[RPBE//rev-vdW-DF2] reaction Al(acac)(CH3)* → Al(acac)* + CH3* on Al/Ru-terminated RuAl(110), acac: acetylacetonate (remark: this method puts whole depositions too far uphill): reaction energy relative to isolated adsorbed species, without coadsorbate interactions = -0.53 eV
[PBEsol ΔSCF on r2SCAN+rVV10 geometries] bare Mo(110), surface Mo atom (bonded to 10 Mo, and to Si of the adsorbate; 0.1 Å above the adsorbate-free surface's top heavy atom) beside intact adsorbed SiH3, coverage 0.89 per nm² (remark: its lab check passed, but had no case like this; at best metastable, as a reacted form is lower): BE(Mo 3d5/2) relative to the Fermi edge with single-line experimental calibration = 227.65 eV, Mo 3d5/2 binding energy shift relative to the substrate peak = -0.25 eV
[r²SCAN] Ru at the Σ3(112)[11̄0] symmetric tilt GB in fcc Rh, solute in place of Rh, solute density per area 2.83 nm⁻² (remark: the solute's site lies off the boundary plane): shortest Ru–Rh interatomic distance = 2.62 Å, net Bader charge of the Ru solute atom = 0.23 e, solute-induced expansion normal to the boundary (relative to the clean boundary) = -0.01 Å
[DD-PBE0 on HSE06 geometries] wurtzite aluminum nitride (#186), molybdenum on the aluminum site (MoAl), charge 0, spin 1/2, about Cs symmetry, nucleus: Al with 4 N at 1.86 to 1.90 Å, 3.23 Å from the atom with the most spin, mean of 2 alike (remark: the ground state is unsure): quadrupole coupling constant C_Q(²⁷Al) = -1.76 MHz, spin-up minus spin-down electron count in the atom's Voronoi cell = 0.001 electrons
[r2SCAN ΔSCF on HSE06 geometries] amorphous ZrO2 on amorphous SiO2, O atom (bonded to 2 Si at 1.65 to 1.66 Å and 1 Zr at 2.37 Å; 3.6 Å from the defect's centre; 0.7 Å into the amorphous SiO2 from the interface) at interstitial H (charge +1; 0.9 Å into the amorphous ZrO2 from the interface) in a stack (remark: atoms' shifts narrowly missed their lab check; one small model of the interface; includes a wider rearrangement of the stack): O 1s core-level shift relative to the same atom in the defect-free structure = 0.06 eV
[harmonic transition-state theory on rev-vdW-DF2] reaction TiCpCl3* → TiCl3* + (Cp)* on Si-terminated C54-TiSi2(111) precovered with 7.3 CH3 per nm², lateral cell area: 1.36 nm² (remark: this method missed its lab check on clean surfaces' barriers; the surface itself rearranges; counts from the reactant's rearranged layer; the top may be too high, as its layer is in a higher form than the reactant's; may include a further rebuilding of the surface; only an estimate, as no saddle converged; may be too fast, as any rise to the separated fragments isn't counted): log10 of the reactive sticking coefficient at 300 °C, neglecting site blocking by the layer = -23.4
[r2SCAN molecular dynamics] gallium(III) phosphide (#216), primary knock-on phosphorus atom, E_PKA = 15.7 eV, one run, T = 0 K, 144 atoms, CN = 4 (Ga), initial velocity ≈3° off [110] and 33° off the PKA→bonded neighbor vector, impact parameter b = 0.2 Å to P 3.9 Å ahead: instantaneous KE of the primary recoil (t = 437.97 fs) = 0.40 eV, instantaneous KE of the primary recoil (t = 650.37 fs) = 0.02 eV
[RPBE//rev-vdW-DF2] the reaction SiH3N(CH3)2* → N(CH3)2* + SiH3* on Ni-terminated δ-Ni2Si(100) (axes b < a < c) precovered with 22.9 Ni per nm², 1.05 nm² cell (remark: a pose with a barely broken bond is lower; an adsorbed state may be short-lived; it may split as it lands): E_a from the adsorbed reactant = 1.25 eV